Relaxed structures from a DFT study of a free-standing 0.92 nm diameter [110] nanowire of Nb3Al (Pm-3n); 28 atoms per repeat

They can include metastable forms, forms that only their symmetry keeps from distorting, and reference structures, such as a clean host or a free molecule. Many lattices were held, and may come from another functional.

A wire (7 Al and 21 Nb atoms), relaxed in PBEsol:
28
Lattice="7.3608 0 0 0 20.1 0 0 -10.05 17.4071" pbc="T F F"
Nb 5.716 5.975 4.982
Al 3.705 4.201 6.054
Nb 0.861 5.059 6.214
Nb 6.321 3.27 6.271
Nb 2.879 6.789 6.286
Al 0.125 7.7 6.274
Nb 4.844 8.328 6.34
Nb 4.445 1.6 6.422
Nb 1.879 2.515 7.345
Nb 5.526 5.945 7.454
Al 3.513 0.625 8.663
Nb 6.484 1.475 8.664
Nb 4.621 3.226 8.687
Al 0.018 4.114 8.672
Nb 2.693 5.015 8.688
Al 3.616 7.769 8.722
Nb 0.88 6.829 8.755
Nb 6.265 8.514 8.778
Nb 1.857 2.468 10.016
Nb 5.63 5.851 10.054
Nb 4.435 1.595 10.922
Nb 6.341 3.186 11.044
Nb 0.886 5.031 11.147
Nb 2.786 6.819 11.102
Nb 4.828 8.499 11.097
Al 3.665 4.205 11.311
Al 0.054 7.703 11.281
Nb 5.212 6.395 12.456

A wire (7 Al and 21 Nb atoms), relaxed in PBEsol:
28
Lattice="7.3608 0 0 0 20.1 0 0 -10.05 17.4071" pbc="T F F"
Nb 5.367 6.305 4.967
Al 3.675 4.186 6.083
Nb 0.898 5.04 6.241
Al 0.114 7.711 6.194
Nb 6.331 3.22 6.321
Nb 2.836 6.79 6.293
Nb 4.868 8.442 6.319
Nb 4.461 1.581 6.466
Nb 1.843 2.483 7.364
Nb 5.615 5.873 7.393
Al 3.48 0.617 8.704
Nb 6.556 1.485 8.704
Nb 4.64 3.206 8.704
Al 0.038 4.113 8.704
Nb 2.702 4.993 8.704
Nb 0.915 6.831 8.704
Al 3.657 7.714 8.703
Nb 6.286 8.479 8.703
Nb 1.843 2.483 10.043
Nb 5.614 5.874 10.014
Nb 4.461 1.581 10.942
Nb 6.331 3.22 11.086
Nb 2.836 6.79 11.114
Nb 4.868 8.442 11.088
Nb 0.898 5.04 11.166
Al 0.114 7.71 11.212
Al 3.675 4.185 11.324
Nb 5.369 6.304 12.44

A wire (7 Al and 21 Nb atoms), relaxed in r2SCAN:
28
Lattice="7.3608 0 0 0 20.1 0 0 -10.05 17.4071" pbc="T F F"
Nb 5.683 6.005 4.935
Al 3.711 4.193 6.058
Nb 6.329 3.26 6.249
Nb 0.859 5.058 6.193
Al 0.111 7.716 6.243
Nb 2.89 6.818 6.257
Nb 4.835 8.392 6.34
Nb 4.458 1.551 6.397
Nb 1.885 2.482 7.334
Nb 5.532 5.959 7.427
Nb 6.465 1.413 8.643
Al 3.558 0.593 8.665
Nb 4.618 3.205 8.697
Al 0.019 4.09 8.675
Nb 2.686 5.017 8.689
Nb 0.88 6.851 8.743
Al 3.635 7.769 8.726
Nb 6.281 8.559 8.774
Nb 1.855 2.424 10.034
Nb 5.626 5.86 10.08
Nb 4.434 1.55 10.959
Nb 6.319 3.18 11.067
Nb 2.779 6.85 11.127
Nb 4.829 8.547 11.112
Nb 0.894 5.02 11.167
Al 3.655 4.197 11.319
Al 0.047 7.716 11.296
Nb 5.21 6.426 12.492

A wire (7 Al and 21 Nb atoms, net moment 1.3 μB), relaxed in r2SCAN:
28
Lattice="7.3608 0 0 0 20.1 0 0 -10.05 17.4071" pbc="T F F"
Nb 5.682 5.996 4.94
Al 3.711 4.192 6.06
Nb 0.857 5.063 6.193
Al 0.103 7.713 6.244
Nb 6.334 3.25 6.252
Nb 2.889 6.818 6.259
Nb 4.83 8.396 6.341
Nb 4.451 1.558 6.385
Nb 1.883 2.476 7.335
Nb 5.529 5.957 7.428
Nb 6.486 1.42 8.636
Al 3.556 0.6 8.66
Nb 4.626 3.201 8.699
Al 0.024 4.093 8.676
Nb 2.692 5.015 8.694
Nb 0.885 6.851 8.741
Al 3.633 7.77 8.727
Nb 6.275 8.564 8.777
Nb 1.855 2.424 10.041
Nb 5.625 5.859 10.077
Nb 4.419 1.556 10.962
Nb 6.324 3.173 11.066
Nb 2.778 6.849 11.126
Nb 4.829 8.545 11.108
Nb 0.891 5.024 11.174
Al 3.658 4.2 11.322
Al 0.043 7.717 11.289
Nb 5.214 6.421 12.489
